DFT results

Co (Fm-3m), solute In on the (111) surface, unreconstructed, with the B step (close-packed, with a triangular microfacet), on the vicinal (332) surface with terraces 11.3 Å wide, one In per 7.3 Å of step, with In as an adatom on the terrace, in an fcc hollow by RPBE on rescaled PBEsol geometries -> magnetic moment on the In atom 0.1 Bohr magnetons
C (Fd-3m), In on C's site at the intrinsic stacking fault on (111), charge 0, with its carrier, as in a heavily doped crystal by r2SCAN meta-GGA -> magnetic moment of In at the site nearest the fault plane 0.11 Bohr magnetons, m_In away from the fault (bulk-like site) 0.12 Bohr magnetons
Ag (Fm-3m), In-Ni pair (In on Ag's site and Ni on Ag's site), 108-site supercell, 2.76 Å apart, on lattice sites 2.90 Å apart, sharing 4 host neighbours by r2SCAN meta-GGA -> magnetic moment on the In atom 0.00 Bohr magnetons, magnetic moment on the Ni atom 0.00 Bohr magnetons